NbMoSn2S8 [Pmm2] (biaxial ε_∥ = +2.25%, (010) plane) was studied in PBE+D3(BJ), where its maximum distance from Nb to its first-shell neighbors equals 2.487 Å and its lattice strain perpendicular to the (010) planes equals -1.328 %.
Ti2Nb2CN3 [Pmmm] (biaxial ε_∥ = +2%, (100) plane) was studied in DFT (PBEsol), where its maximum distance from Nb to its first-shell neighbors equals 2.211 Å and its lattice strain perpendicular to the (100) planes equals -1.191 %.
Within DFT (PBEsol), NbMoN2 [Cm] (biaxial ε_∥ = -2%, (001) plane) is found to have a maximum distance from Nb to its first-shell neighbors of 2.234 Å and a lattice strain perpendicular to the (001) planes of 1.464 %.
ordered Ta0.5Nb0.5P2 [Cm] (uniaxially strained by -0.75% along [100]) was studied in DFT (PBE), where its maximum distance from Nb to its first-shell neighbors equals 2.634 Å and its mean ε_trans equals 0.172 %.
Within DFT (PBEsol), NbWGe2Si2 [Cm] (+1% biaxial strain in the (001) plane) is found to have a maximum distance from Nb to its first-shell neighbors of 2.799 Å and a lattice strain perpendicular to the (001) planes of -0.640 %.
Within DFT (PBE), NbWSi4 [Amm2] is found to have a maximum distance from Nb to its first-shell neighbors of 2.745 Å.
Within DFT (PBEsol), HfNbN2 [Imma] is found to have a maximum distance from Nb to its first-shell neighbors of 2.239 Å.
ordered Ta0.5Nb0.5O2 [Pmmm] was studied in r2SCAN meta-GGA, where its maximum distance from Nb to its first-shell neighbors equals 2.098 Å.
Sr2RuNbO6 [C2/m] (uniaxially strained by -2% along [010]) was studied in DFT (PBEsol), where its maximum distance from Nb to its first-shell neighbors equals 1.982 Å and its mean ε_trans equals 0.626 %.
Within DFT (PBEsol), NbW2Mo2 [Fmmm] (biaxial ε_∥ = -1%, (100) plane) is found to have a maximum distance from Nb to its first-shell neighbors of 3.185 Å and a lattice strain perpendicular to the (100) planes of 0.763 %.
TiNb3Ru4 [Cmmm] was studied in DFT (PBE), where its maximum distance from Nb to its first-shell neighbors equals 3.356 Å.
Within DFT (PBEsol), Nb8C3N5 [Amm2] (uniaxially strained by +2.25% along [010]) is found to have a maximum distance from Nb to its first-shell neighbors of 2.272 Å and a mean ε_trans of -0.362 %.
KCu2NbSe4 [Ama2] (biaxial ε_∥ = -2.4%, (001) plane) was studied in DFT (PBE), where its maximum distance from Nb to its first-shell neighbors equals 2.473 Å and its lattice strain perpendicular to the (001) planes equals 0.746 %.
Within r2SCAN meta-GGA, layered perovskite Sr2Nb2O7 [Cmc21] (biaxial ε_∥ = -1.5%, (100) plane) is found to have a maximum distance from Nb to its first-shell neighbors of 2.284 Å and a lattice strain perpendicular to the (100) planes of 0.878 %.
TaNbO5 [Pmn21] (uniaxially strained by -1% along [010]) was studied in DFT-LDA, where its maximum distance from Nb to its first-shell neighbors equals 2.211 Å and its mean ε_trans equals 0.180 %.
Within r2SCAN meta-GGA, ordered Ta0.75Nb0.25NO [Cm] (biaxial ε_∥ = -2%, (100) plane) is found to have a maximum distance from Nb to its first-shell neighbors of 2.261 Å and a lattice strain perpendicular to the (100) planes of 2.240 %.
Within DFT (PBEsol), NbCoAl [Amm2] (uniaxially strained by -0.5% along [010]) is found to have a maximum distance from Nb to its first-shell neighbors of 3.252 Å and a mean ε_trans of 0.110 %.
ordered Ta0.5Nb0.5MoP2 [Amm2] (biaxial ε_∥ = +1.5%, (001) plane) was studied in r2SCAN meta-GGA, where its maximum distance from Nb to its first-shell neighbors equals 2.545 Å and its lattice strain perpendicular to the (001) planes equals -1.243 %.
Within r²SCAN+D3(BJ), NbReS2Te2 [Pmn21] (biaxial ε_∥ = +2.4%, (001) plane) is found to have a maximum distance from Nb to its first-shell neighbors of 2.919 Å and a lattice strain perpendicular to the (001) planes of -2.481 %.
Within r2SCAN meta-GGA, ZrNbNi2 [Pm] (-1.2% uniaxial strain along [010]) is found to have a maximum distance from Nb to its first-shell neighbors of 2.788 Å and a mean ε_trans of 0.514 %.
ZrTa2Nb3N6 [Cm] (uniaxially strained by +1.5% along [001]) was studied in DFT (PBEsol), where its maximum distance from Nb to its first-shell neighbors equals 2.251 Å and its mean ε_trans equals -0.363 %.
TaNbCN [Pmm2] (+1% uniaxial strain along [010]) was studied in r2SCAN meta-GGA, where its maximum distance from Nb to its first-shell neighbors equals 2.262 Å and its mean ε_trans equals -0.208 %.
Within DFT (PBEsol), HfTi2Nb3N6 [C2/m] (uniaxially strained by -2% along [001]) is found to have a maximum distance from Nb to its first-shell neighbors of 2.266 Å and a mean ε_trans of 0.614 %.
Within r2SCAN meta-GGA, NbMo3 [Cmmm] (uniaxially strained by -2% along [010]) is found to have a maximum distance from Nb to its first-shell neighbors of 2.828 Å and a mean ε_trans of 0.659 %.
Ta5NbV2C8 [P2/m] (+1% uniaxial strain along [100]) was studied in r2SCAN meta-GGA, where its maximum distance from Nb to its first-shell neighbors equals 2.223 Å and its mean ε_trans equals -0.213 %.
ordered Zr2Ta0.5Nb0.5MoN4 [Fmm2] (biaxial ε_∥ = +2%, (001) plane) was studied in DFT (PBEsol), where its maximum distance from Nb to its first-shell neighbors equals 2.229 Å and its lattice strain perpendicular to the (001) planes equals -1.338 %.
TaNbSe5 [Cmcm] was studied in r2SCAN meta-GGA, where its maximum distance from Nb to its first-shell neighbors equals 2.486 Å.
NbWO4 [Cmmm] was studied in DFT (PBEsol), where its maximum distance from Nb to its first-shell neighbors equals 2.065 Å.
NbTi3O8 [C2/m] (biaxial ε_∥ = +2.4%, (100) plane) was studied in r2SCAN meta-GGA, where its maximum distance from Nb to its first-shell neighbors equals 2.011 Å and its lattice strain perpendicular to the (100) planes equals -2.968 %.
Within DFT (PBE), TaNbN2 [Pmmn] is found to have a maximum distance from Nb to its first-shell neighbors of 2.252 Å.
Within r2SCAN meta-GGA, Nb2Se3 [P21/m] (biaxial ε_∥ = -0.5%, (001) plane) is found to have a maximum distance from Nb to its first-shell neighbors of 3.008 Å and a lattice strain perpendicular to the (001) planes of 0.344 %.
Within DFT (PBE), ordered Ta0.75Nb0.25C [Cmmm] (uniaxially strained by +1.5% along [001]) is found to have a maximum distance from Nb to its first-shell neighbors of 2.260 Å and a mean ε_trans of -0.351 %.